First-principles data

compound & space group & system & expt. & method & remark & result \\
\hline
PbSiGe₂ & P3m1 & - & - & MACE-MPA-0 (machine-learned potential) & - & energy of formation 0.21 eV per atom \\
GaInNSb & P4/mmm & - & - & DFT (PBEsol) & - & lowest optical phonon at the zone centre (negative if imaginary) -343.2 cm⁻¹ \\
AlB₅N₆ & P6̄2m & - & - & PBE+D3 & - & mean electron mass 0.99 electron masses \\
WPCl & P-6m2 & - & - & PBE+D3(BJ) & - & volume 16.9 Å³ per atom \\
Pr₂Ni₅B₄ & C2/m & - & - & DFT (PBE) & - & volume 12.6 Å³ per atom \\
Al₄P₂AsSb & Pmm2 & - & - & GFN1-xTB (tight binding) & - & lowest optical phonon at the zone centre (negative if imaginary) 37.40 cm⁻¹ \\
Bi₂Mn₂O₃Se₂ & I4/mmm & under uniaxial strain of +3% in the [100] direction & - & DFT (PBE) & not the ground state & lattice constant c 19.23 Å; density 7.698 g/cm³; mean distance to the nearest neighbour 2.321 Å; shortest distance from Bi to its first shell of neighbours 2.350 Å; longest distance from Bi to its first shell of neighbours 2.393 Å; mean transverse strain -1.076 % \\
epsilon-zirconium(II) hydride & I4/mmm & - & a = 3.527, c = 4.476 Å (body-centred tetragonal, X-ray diffraction), density = 5.6 g/cm³ (298 K) & DFT (PBE) & - & lattice constant a 3.537 Å; lattice constant c 4.408 Å; density 5.616 g/cm³; mean distance to the nearest neighbour 2.084 Å \\
WMoS₂Se₂ & P6̄m2 & under uniaxial strain of -1% in the [11̄00] direction & - & DFT-LDA & - & volume 18.0 Å³ per atom \\
MoSeTe & P6̄m2 & - & - & DFT (PBE) & doubtful: it includes the strain energy of another functional's geometry & energy of formation -0.40 eV per atom \\
Sn2ZrTiO6 & R3m & - & - & DFT (PBEsol) & - & calculated band gap 2.06 eV \\
ordered NbSe₀.₅S₀.₅ & P6̄m2 & - & - & MACE-MPA-0 (machine-learned potential) & - & energy of formation -0.78 eV per atom \\